r²SCAN run on Y3AgO6 [P2/m] (remark: without LO-TO splitting) finished: highest phonon wavenumber at q = 0 (without LO–TO splitting) = 667 cm⁻¹
r²SCAN run on CGe3SnTi3 [No. 156] finished: ΔE_f = 0.4 eV atom⁻¹
r2SCAN+rVV10 run on Pb5SnTe6 [C2/m], +0.75% biaxial strain in the (100) plane finished: volume = 34 Å³ per atom
PET-OMat-S (machine-learned potential) run on BaRbSb [No. 194] finished: polycrystalline shear modulus in the Voigt-Reuss-Hill approximation = 5.06 GPa, E_Hill = 14.01 GPa, C11 = 33.55 GPa, C12 = 31.56 GPa, C13 = 5.91 GPa, C33 = 33.65 GPa
LDA run on LiOsPbTa [No. 216] finished: orientationally averaged effective hole mass (harmonic average) = 0.470 m₀
PET-MAD-S 1.6 (machine-learned potential) run on BaN2Ti [No. 122] finished: polycrystalline shear modulus in the Voigt-Reuss-Hill approximation = 27.39 GPa, E_Hill = 75.35 GPa, C11 = 200.1 GPa, C12 = 68.32 GPa, C13 = 82.05 GPa, C33 = 98.90 GPa
MS2 run on Rb4SSe3 [No. 156] finished: electron effective mass m* = 0.63 m₀
r2SCAN+D3(BJ) run on Se2Te [No. 166] finished: ΔE_f = 0.0 eV atom⁻¹